Computed values

At the PBEsol (partly with r²SCAN force constants) + T-matrix and Boltzmann transport level, Ti on C's site in 3C-SiC (F-43m) (charge +2, Ti relaxed off the site, like an interstitial beside a vacancy, no free-carrier scattering, 1e20 defects/cm³) (remark: the same calculation in r2SCAN missed its lab check on dopants that give free carriers; the defect's scattering is probably a little low; may not be converged in the phonon mesh; from a small supercell, whose images affect the defect strongly) shows a κ$_{L}$ at 200 K of 246 W/(m K), a κ$_{L}$ at 400 K of 133 W/(m K) and a κ$_{L}$ at 600 K of 96.0 W/(m K).